We ran r2SCAN on the Y$_{\mathrm{Hf}}$–Va$_{\mathrm{O}}$ center in monoclinic HfO$_2$ (charge state +1, at the O site coordinated by 3 Hf at 2.04–2.14 Å) and found that its mean QTAIM charge q(O) of 3 atoms 3.1 Å from the centre of the defect is -1.33 e, its mean QTAIM charge q(O) of 2 atoms 3.2 Å from the centre of the defect is -1.37 e, its Q_Hf (Bader, single atom at r = 3.2 Å from the defect centre) is 2.60 e, its Q_O (Bader, single atom at r = 3.3 Å from the defect centre) is -1.36 e, its Q_O (Bader, single atom at r = 4.1 Å from the defect centre) is -1.36 e and its Q_Hf (Bader, single atom at r = 4.4 Å from the defect centre) is 2.65 e.
When a surface O atom (bonded to 3 Al, and to Ti of the adsorbate; 0.1 Å below the adsorbate-free surface's top heavy atom; one of 3 alike) beside intact adsorbed TiF4 on bare α-Al2O3(0001) (coverage 0.73 per nm²) is calculated with r2SCAN on r2SCAN+rVV10 geometries (remark: partly dissociated, with a bond stretched by over 18%), the O Bader charge (ground state) is -1.53 e and the Q$_{Bader}$ of O (final state, incl. core-hole charge) is -0.92 e.
When an O atom (in HO2; bonded to H and O; donating an H bond to O) of reacted O3 (split into OH (with H from the slab, on Si) and HO2 (with H from the slab, on Si)) on low (α) cristobalite SiO$_2$(101) with 4.9 Si-H per nm² (adsorbed at an areal density of 0.61/nm²) is calculated with r2SCAN on r2SCAN+rVV10 geometries (remark: other products may be lower; less sure, as electrons probably drifted into a level that the hole pulls down), the Q$_{Bader}$ of O (final state, incl. core-hole charge) is -0.47 e and the adsorbate Bader electron gain in the core-hole state (overstates charge transfer) is 0.21.
When an O atom (in C5H7O2; bonded to C, and to Y of the surface) of reacted acetylacetone (enol) (split into C5H7O2 (on Y) and H (on O)) on bare (111) slab of bixbyite-phase Y$_2$O$_3$ (adsorbed at an areal density of 0.52/nm²) is calculated with r2SCAN on r2SCAN+rVV10 geometries (remark: other products may be lower), the O Bader charge (ground state) is -1.26 e, the Q$_{Bader}$ of O (final state, incl. core-hole charge) is -0.75 e and the adsorbate Bader electron gain in the core-hole state (overstates charge transfer) is 0.16.